Simulation summary

SCAN run on Hf₄AlC₃ [P6₃/mmc] finished: density of states N(E) averaged over approximately E_F ± 0.4 eV = 0.200 states/eV per atom
r2SCAN+SOC run on HfZrRuRh [F4̄3m], neutral V_Hf defect, 32-atom supercell finished: density of states N(E) averaged over approximately E_F ± 0.4 eV = 0.632 states/eV per atom
HSE run on hcp Al [P63/mmc], Ge substituting for Al, 2.08% Ge finished: density of states N(E) averaged over approximately E_F ± 0.4 eV = 0.392 states/eV per atom
OFR2 run on YSc₇ [Fm3̄m], neutral V_Sc defect (next to 10 Sc and 2 Y), 32-atom supercell finished: density of states N(E) averaged over approximately E_F ± 0.4 eV = 1.896 states/eV per atom
HISS run on PdAu3In3Sn3 [P3m1] (remark: doubtful) finished: density of states N(E) averaged over approximately E_F ± 0.4 eV = 0.257 states/eV per atom
BLYP run on LaAg2Al3 [P6/mmm], neutral Al-on-Ag antisite, 36-atom cell finished: density of states N(E) averaged over approximately E_F ± 0.4 eV = 0.366 states/eV per atom
vdW-DF2 run on LiSr3Ru2O9 [P-3], Ba substituting for Sr (site 1 of 2), 1 in 9 finished: density of states N(E) averaged over approximately E_F ± 0.4 eV = 0.602 states/eV per atom
r2SCAN+SOC run on La₂NiCuSi₄ [C2], Pb_Si defect (site 4 of 4), 1 in every 16 substituted finished: density of states N(E) averaged over approximately E_F ± 0.4 eV = 0.317 states/eV per atom
rev-vdW-DF2 run on ordered In₁.₅Al₂.₅N₃P [P3m1], Mg_Al defect (site 2 of 5), 1 in every 15 substituted finished: density of states N(E) averaged over approximately E_F ± 0.4 eV = 0.083 states/eV per atom
GGA-PBEsol run on FeIr₆Ga₅ [C2/m], Al_Ga defect (site 3 of 3), 1 in every 10 substituted finished: density of states N(E) averaged over approximately E_F ± 0.4 eV = 0.616 states/eV per atom, spin polarization around the Fermi energy = -44.42 %, net spin magnetic moment per cell = 8.332 Bohr magnetons, highest spin magnetic moment among all atomic sites = 3.123 Bohr magnetons
r²SCAN run on ScCoZn [P31m], neutral Sc vacancy, 27-atom cell finished: density of states N(E) averaged over approximately E_F ± 0.4 eV = 0.666 states/eV per atom, spin polarization around the Fermi energy = -20.14 %, net spin magnetic moment per cell = 7.679 Bohr magnetons, highest spin magnetic moment among all atomic sites = 1.772 Bohr magnetons
r2SCAN+SOC run on Ca2AuZn4Si3 [P-4m2] finished: density of states N(E) averaged over approximately E_F ± 0.4 eV = 0.238 states/eV per atom